Task: estimate the r2SCAN shifted to the HSE06 gap result for K2La4Cu4S9 in C2/m.
Answer: theoretical energy difference ΔE (absorption onset minus band gap) 0.78 eV, E_onset (direct absorption, α = 10/μm) 3.14 eV, direct absorption coefficient at 589 nm 0.35 per μm and limiting efficiency of a 0.5-micrometre-thick solar cell based on the direct absorption spectrum 10.3 %